First-principles data

Compound; Symmetry; Case; Functional; Average nearest-neighbor outward relaxation at the defect site [angstrom]; max. displacement of host atoms [angstrom]
pyrite-type NiAs2; -; neutral V_As defect, 24-atom host supercell; GGA-PBE; -0.024; 0.276
Pt4Ge3Si3; No. 187; neutral V_Ge defect (7-fold site), 30-atom host supercell; GGA-PBE; -0.130; 0.173